| Formula | Space group | Method | Remark | net spin moment [μB per atom] |
|---|---|---|---|---|
| tetragonal WMo2N2 | #139 | DFT-PBE | - | 0.0 |
| Cs4PtCl2 | I4/mmm | r2SCAN+rVV10 | - | 0.0 |
| orthorhombic Mn(HCO3)2 | #61 | r2SCAN+U+rVV10 | - | 0.0 |
| orthorhombic Bi2Se3 | Pnma | r2SCAN+D3 | - | 0.0 |
| rhombohedral Sr2AsH | #166 | DFT-PBE | - | 0.0 |
| cubic RbWN2 | #227 | DFT (r2SCAN) | - | 0.0 |
| triclinic Ca3Os2Tc2O12 | #1 | DFT (r2SCAN) | - | 0.0 |
| monoclinic S2Cl2·H2O | #4 | r2SCAN+D4 | - | 0.0 |
| AuOBr | Cmme | r2SCAN+D4 | - | 0.0 |
| LaRu2Si2 | I4/mmm | DFT-PBE | - | 0.0 |
| hexagonal EuIr2 | #194 | DFT (r2SCAN) | - | 2.2 |
| tetragonal GeRuO4 | #109 | DFT (r2SCAN) | - | 0.0 |
| rhombohedral LuP3O9 | #155 | DFT (r2SCAN) | - | 0.0 |
| FeCl3 | R-3 | PBE+U | - | 0.0 |
| cubic CuBC4N4 | #215 | r2SCAN+rVV10 | - | 0.0 |
| tetragonal MgMn3CoNi3 | #99 | DFT (r2SCAN) | - | 1.8 |
| monoclinic BeTiN2 | #14 | r2SCANh | - | 0.0 |
| monoclinic Sr8Fe2O7N2 | #12 | DFT (r2SCAN) | - | 0.0 |
| tetragonal K2CuFeF6 | #139 | DFT (r2SCAN) | - | 0.0 |
| rhombohedral Cs2RbInCl6 | #148 | r2SCAN+rVV10 | - | 0.0 |
| tetragonal UNTe | #129 | r2SCAN+rVV10 | - | 0.3 |
| tetragonal SrTcRhSi2 | #129 | DFT (r2SCAN) | the magnetic order is undecided | 0.2 |
| tetragonal Mn3Co6Sn2As | #139 | DFT (r2SCAN) | - | 1.3 |
| rhombohedral BaNi(CO3)2 | #167 | DFT (r2SCAN) | - | 0.0 |